First-principles data

MoSe2, 2D slab, under an in-plane biaxial strain of -1% by Stillinger-Weber (force field) → energy relative to the unstrained structure 2.735 meV per atom, mean normal membrane stress (tension positive) -1.414 N/m
ZnCd2Hg3S3Te3 in Cm, biaxial ε∥ = +1%, (001) plane by PBEsol → energy relative to the unstrained structure 1.583 meV per atom, average in-plane stress (tensile positive) 0.866 GPa
orthorhombic V2O5 in Pmmn, biaxial ε∥ = +0.5%, (100) plane by PET-OMat-S (machine-learned potential) (remark: doubtful: it relaxed to a cell whose proportions differ from the given one's by over 8%) → energy relative to the unstrained structure 0.172 meV per atom, average in-plane stress (tensile positive) 0.393 GPa
Na4AsBr in I4/mmm, -2% biaxial strain in the (001) plane by vdW-DF-C09 → energy relative to the unstrained structure 3.154 meV per atom, average in-plane stress (tensile positive) -0.912 GPa
Nb2WMo2 in C2/m, -1.2% [010] uniaxial strain by PET-MAD-S 1.6 (machine-learned potential) → energy relative to the unstrained structure 1.408 meV per atom, stress along the uniaxial loading direction (positive for tension) -2.240 GPa
SiC in Pmm2, biaxial ε∥ = +4.5%, (100) plane by SevenNet-0 (machine-learned potential) (remark: doubtful: it relaxed to a cell whose proportions differ from the given one's by over 8%) → energy relative to the unstrained structure 37.19 meV per atom, average in-plane stress (tensile positive) 12.02 GPa
ZrPtS4 in C2/m, +1.5% biaxial strain in the (100) plane by PET-OMat-S+D3(BJ) (machine-learned potential) → energy relative to the unstrained structure 3.923 meV per atom, average in-plane stress (tensile positive) 1.914 GPa
Cd4S3Te in P3m1, -3.6% (0001) biaxial strain, out-of-plane dimension fixed by PET-MAD-S 1.6 (machine-learned potential) → energy relative to the unstrained structure 28.71 meV per atom, average in-plane stress (tensile positive) -4.980 GPa
NiCo5Pd2 in P3m1, biaxial ε∥ = -3%, (0001) plane by MACE-MPA-0 (machine-learned potential) → energy relative to the unstrained structure 29.81 meV per atom, average in-plane stress (tensile positive) -13.87 GPa
Si6Ge5Sn in P3m1, +1% uniaxial strain along [0001] by PET-OMat-S (machine-learned potential) → energy relative to the unstrained structure 0.936 meV per atom, stress along the uniaxial loading direction (positive for tension) 1.316 GPa
Sn5Ge5Si6 in Cm, biaxial ε∥ = +0.75%, (001) plane by PET-OMat-S (machine-learned potential) → energy relative to the unstrained structure 0.991 meV per atom, average in-plane stress (tensile positive) 0.799 GPa
cubic BaTiO3, +1% strain along the [110] axis, no transverse cell relaxation by rigid-ion Morse (force field) → energy relative to the unstrained structure 1.208 meV per atom, stress along the uniaxial loading direction (positive for tension) 2.986 GPa